When a C atom (bonded to 3 F and C) of intact adsorbed CF3COOH on bare C54-TiSi2(001) (coverage 0.64 per nm²) is calculated with RPBE ΔSCF on r²SCAN+rVV10 geometries (remark: not checked against measurements; the thin slab distorts; the surface is metastable, as it has a lower form), the C 1s CLS (reference: C bonded to 3 F and C in CF3COOH gas, adsorbate-free surface WF added) is -2.88 eV.
We ran CCSD(T)//ωB97X-D3(BJ) on the reaction BClI(g) + e⁻ → BCl⁺(g) + I(g) + 2e⁻ (remark: not checked against measurements) and found that its thermodynamic energy threshold E_thr at 0 K is 11.69 eV.